Simulation summary

Calculations on Pb2ZrO6 [Pnnm] with HSE06 yield a magnetic moment per atom of 0.00 μ_B/atom.
With r²SCAN, we obtain for Rb2WO3(TeO3) [R3m] a calculated E_gap of 3.15 eV.
Calculations on AgMg2InSe4 [Cm] with r²SCAN+rVV10 yield a density of 4.56 g/cm3, a decomposition energy (negative if stable) of 36 meV atom⁻¹ and a cohesive energy per atom of 3.48 eV/atom.
Calculations on K3Ni2SbO6 [P6_322] with r²SCAN+U yield a cell volume per atom of 12.8 Å^3/atom.
Calculations on CdTi2O5 [Cmcm] with r²SCAN yield a shear modulus of 52 GPa and a modulus of elasticity in tension of 142 GPa.
With r²SCAN, of the electrons alone, at long wavelengths, we obtain for ordered Ge0.75Si0.25S2 [I-4] a birefringence magnitude of 0.015 and an index of refraction (n) of 2.141.
With r²SCAN, we obtain for KBaBiWO6 [P2_1/m] a density of 6.99 g/cm3 and a cohesive energy per atom of 5.34 eV/atom.
Calculations on ScHfCN [P4/mmm] with r²SCAN yield a density of 8.65 g/cm3, a decomposition energy (negative if stable) of 42 meV atom⁻¹, a cohesive energy per atom of 7.31 eV/atom and a density of states at the Fermi level of 0.06 per eV per atom.
With phonons alone in PBEsol, with the spins held in order, at 300 K, we obtain for FeNi8 [C2/m] a mean free path of conduction electrons at 300 K limited by lattice vibrations alone of 72.6 nm and a phonon-limited electrical resistivity at 300 K of 1.95 μΩ cm.
With HSE06, we obtain for BePtS [Pca2_1] a formation enthalpy of -0.41 eV/atom.
Calculations on Ba2WO5 [Cmc2_1] with a fit to the RPA's screening (on r²SCAN's bands) yield an inverse screening length μ of 1.33 Å⁻¹.
With r²SCAN, we obtain for Cs2Zn5As4 [Cmcm] a formation enthalpy of -0.41 eV/atom.
With r²SCAN, we obtain for AgCu3Pd2O6 [Pmna] a formation enthalpy of -0.62 eV/atom.
With r²SCAN, we obtain for the (11-2) surface of Zr8Re [C2/m] a surface energy of 1.76 J/m2.
With r²SCAN linear response, we obtain for Fe3Co9Si4 [I4/mmm] (transition: Curie) a mean-field Curie temperature from linear-response theory of 2043 K, a θCW (linear response) of 1724 K, a magnon band width W_mag (linear-response method) of 953 meV and a magnon stiffness (linear response) of 637 meV Å².
With Boltzmann equation in r²SCAN+rVV10, we obtain for Cs2CdGeSe4 [I-42m] a coherence fraction κC/(κP + κC) at 300 K in vdW-corrected r2SCAN of 8.00 %, a ratio of maximum to minimum directional lattice thermal conductivity at 300 K from the Boltzmann transport equation with the r2SCAN functional of 2.83, a minimum over directions of the lattice thermal conductivity κl at 300 K from r2SCAN Boltzmann transport of 0.76 W m-1 K-1, a mean relative phonon linewidth at 300 K (dispersion-corrected r2SCAN) of 2.8 % and an orientation-averaged phonon thermal conductivity at 300 K from r²SCAN Boltzmann transport calculations of 1.21 W m-1 K-1.
With r²SCAN, we obtain for AlP [P4_2/mnm] (carriers: holes, per-atom: 0.05) a superconducting Tc at 0.05 holes/atom (r2SCAN) of 0.1 K, a r2SCAN superconducting transition temperature from anisotropic theory with 0.05 holes per atom of 0.2 K, a r2SCAN λep at a hole doping of 0.05 h⁺/atom of 0.31 and an Allen–Dynes log-average phonon frequency (0.05 holes/atom, r2SCAN) of 23.7 meV.
Calculations on Zn3Sb2Se6 [I-43m] with HSE06 yield a calculated smallest direct gap of 2.84 eV.
Calculations on LiGa2AlAs2Te2 [Pmc2_1] with r²SCAN+rVV10 yield a magnetic moment per atom of 0.00 μ_B/atom.
Calculations on GeB2O5 [P2_1] with HSE06 yield a formation enthalpy of -2.13 eV/atom.
Calculations on Hf4B2N3 [P-3m1] (spin-orbit: if heavy) with the bands' velocities (r²SCAN, with PBEsol's spin-orbit correction) yield a Drude plasma frequency from r2SCAN, SOC-corrected where applicable of 6.26 eV.
With r²SCAN, we obtain for a (10-11)-oriented surface of Sc3Ni2In3 [P-62m] (no spin) a surface energy of 1.36 J/m2.
Calculations on Zn3Si2O7 [P2_1] (temperature: 300) with r²SCAN yield a max. principal κL (300 K, BTE, r2SCAN) of 9.46 W m-1 K-1, an isotopically pure average lattice thermal conductivity at 300 K (r2SCAN, BTE) of 8.00 W m-1 K-1, a four-phonon contribution to the total scattering rate of heat-carrying phonons at 300 K (BTE, r2SCAN) of 9.0 %, a thermal-conductivity-weighted median phonon mean free path at 300 K from r2SCAN BTE calculations of 115.7 nm, a r2SCAN phonon thermal conductivity in the a direction at 300 K from Boltzmann transport theory of 8.51 W m-1 K-1 and a κ_lat,b (300 K, BTE, r2SCAN) of 9.46 W m-1 K-1.
Calculations on Rb3C6F2 [P-3m1] with r²SCAN yield a cell volume per atom of 16.8 Å^3/atom.